## SnPo (space group R3m)
HSE06 results
calculated bandgap energy: 0.2 eV